DFT results

compound	space group	case	theory	remark	surface energy [J/m²]	lab value
Sn₃Ti₂O₁₀(110)	Cmm2	-	r2SCAN+rVV10	-	1.46	-
Rh₂NiYB(001)	P4/mmm	nonmagnetic calculation	r2SCAN	-	2.23	-
SbTeSe3	P21/m	(001) surface	r2SCAN+rVV10	perhaps lowered by a distortion	0.17	-
GaNiY₂Ge₅(111)	Amm2	nonmagnetic calculation	r2SCAN	-	1.08	-
BiInK₂(100)	Pbcm	-	r2SCAN+rVV10	-	0.34	-
Al₁₁GaSr₈O₂₄Se₂(110)	P4̄	-	r2SCAN	may be polar	1.32	-
Ta4NiAl	P4/mcc	(112) surface, no spin	r2SCAN	-	2.71	-
Bi₃Pb₅(011)	Amm2	-	r2SCAN+rVV10	-	0.37	-
InPaO4	I41/amd	(101) surface	r2SCAN	perhaps lowered by a distortion	1.17	-
nickeline (NiAs)	P6₃/mmc	(112̄0) face, nonmagnetic calculation	r2SCAN+rVV10	-	1.20	-
Mg₂SeS(201)	P4̄m2	-	r2SCAN+rVV10	-	0.86	-
half-Heusler BeLiSb(331)	F4̄3m	-	r2SCAN+rVV10	-	0.95	-
AlMn₆Ge(113)	P4/mmm	-	r2SCAN	-	1.55	-
AgSr(201)	Pnma	-	r2SCAN	-	0.56	-
monoclinic MoRb₂O₄(112̄)	-	-	r2SCAN+rVV10	-	0.36	-
Ag₃Ge₅P₆(100)	I4̄3m	-	r2SCAN	-	0.91	-
Zn₈TiSi₇Sb₁₆(001)	I4̄	-	r2SCAN	-	0.68	-
Cr₅Si(011̄2)	P3̄m1	-	r2SCAN	-	2.31	-
Zr₂Sc₃Sb₃(112̄2)	P6₃/mcm	-	r2SCAN	-	1.24	-
Cu₂Ni₃Tb(0001)	P6/mmm	nonmagnetic calculation	r2SCAN	-	1.98	-
CuTi₂Sb₃(111)	P4̄m2	-	PBEsol	-	1.09	-
LaRu2B2	Fddd	(111) surface	r2SCAN	-	1.62	-
Al₂Ca₃O₆(101)	I4/mmm	-	r2SCAN+rVV10	-	1.23	-
TlNbO4	P2/c	(010) surface	r2SCAN	-	0.61	-
HfTiNbC3	Imm2	(010) surface	r2SCAN	-	1.63	-
ThIr2Si2	P4/nmm	(111) surface	r2SCAN	-	1.82	-
InZnPS(112̄3)	R3m	-	r2SCAN	may be polar	0.76	-
Hf₇CeO₁₆(13̄1)	P1̄	-	r2SCAN	-	1.31	-
Ca4TiN4	P-1	(110) surface	r2SCAN	-	1.16	-
Sc5Rh2Al4	Pbam	(011) surface	r2SCAN	-	1.70	-
Au₂Cu₃(112)	I4/mmm	-	r2SCAN	-	1.32	Cu0.6Au0.4 (alloy): mean surface energy 0.93 J/m² (1123 K)
Ta₃SiTe₆(010)	Pnma	-	r2SCAN+D4	-	0.15	-